First-principles data

formula, case, method, remark, electric quadrupole coupling constant C_Q of the O-17 nucleus [MHz]
amorphous InGaZnO₄ generated with a cooling rate of 270 K/ps, "O atom (bonded to 2 In and 1 Zn; to 2 In and 2 Zn without the defect; 2.90 Å from the defect) at interstitial H (charge +1; as a hydroxyl; nearest metals In at 2.7 Å, Zn at 2.8 Å, In at 2.8 Å, In at 3.1 Å and In at 3.1 Å)", HSE06 on r2SCAN geometries, such values missed their lab check; a learned potential made the glass; includes a lasting rearrangement of the glass, 3.75